Calculated properties

r²SCAN+rVV10 run on CaAgMg2GaTe5 [C2221, orthorhombic] finished: heat of formation = -0.8 eV per atom
r2SCAN meta-GGA run on Hf2GeO6 [C2/c, monoclinic] finished: heat of formation = -3.1 eV per atom